First-principles data

We ran the study of a defect in HSE06 (with r2SCAN's lattice and size correction) on Cr on Ag's site in Ag2CdSiS4 (I-42m) and found that its donor level below the CBM (HSE06) is 0.83 eV and its HSE06 trap depth of the deepest defect level, relative to the nearest band edge is 0.83 eV.

We ran a hydrogen-like model (on r2SCAN+rVV10's band mass) on Cu_i in monoclinic ordered Bi2Se0.5S2.5 (C2/m, No. 12) (remark: a hydrogen-like estimate) and found that its donor level below the CBM (HSE06) is 0.00 eV.

When Cr on Sc's site in ScGa7N8 (Cm) is calculated with the study of a defect in HSE06 (with r2SCAN's lattice and size correction), the donor level below the CBM (HSE06) is 0.88 eV and the HSE06 trap depth of the deepest defect level, relative to the nearest band edge is 0.88 eV.

When Se_i in orthorhombic PbS (lead monosulfide) (Cmcm, No. 63) is calculated with the study of a defect in HSE06 (with r2SCAN+rVV10's lattice and size correction), the donor level below the CBM (HSE06) is 1.35 eV, the acceptor transition level of the defect above the valence band maximum (HSE06) is 1.55 eV and the HSE06 trap depth of the deepest defect level, relative to the nearest band edge is 0.30 eV.

When Ti_Zr in triclinic ordered Hf0.75Zr0.25O2 (P1, No. 1) is calculated with the study of a defect in HSE06 (with r2SCAN's lattice and size correction), the donor level below the CBM (HSE06) is 4.87 eV, the acceptor transition level of the defect above the valence band maximum (HSE06) is 3.59 eV and the HSE06 trap depth of the deepest defect level, relative to the nearest band edge is 2.22 eV.

When W_Zr in triclinic Zr7O11N2 (P1, No. 1) is calculated with the study of a defect in HSE06 (with r2SCAN's lattice and size correction), the donor level below the CBM (HSE06) is 0.91 eV, the acceptor transition level of the defect above the valence band maximum (HSE06) is 3.67 eV and the HSE06 trap depth of the deepest defect level, relative to the nearest band edge is 1.42 eV.

We ran the study of a defect in HSE06 (with r2SCAN+rVV10's lattice and size correction) on V on Zn's site in MgZn2Te3 (Cc) and found that its donor level below the CBM (HSE06) is 1.84 eV, its acceptor transition level of the defect above the valence band maximum (HSE06) is 2.42 eV and its HSE06 trap depth of the deepest defect level, relative to the nearest band edge is 0.74 eV.

We ran the study of a defect in HSE06 (with r2SCAN's lattice and size correction) on Tl_Sr in orthorhombic W3Sr5O14 (Aea2, No. 41) and found that its donor level below the CBM (HSE06) is 2.39 eV, its acceptor transition level of the defect above the valence band maximum (HSE06) is 1.51 eV and its HSE06 trap depth of the deepest defect level, relative to the nearest band edge is 1.51 eV.